Computed values

According to PBEsol, the neutral Si_Al defect in AlNbCSi (R3m) (28-atom supercell) has a D(E) averaged from about 0.4 eV below to about 0.4 eV above EF of 0.281 states/eV per atom.
At the PBEsol level, the Li_Cu defect (next to 2 Au and 6 Bi) in AuCu₂Bi₃ (P3̄m1) (25% Li doping) shows a lattice constant a of 4.420 Å, a unit cell dimension c of 15.87 Å, an average distance from the dopant site to its 8 nearest neighbors of 2.851 Å and a ΔV_atom/V_atom of 0.805 %.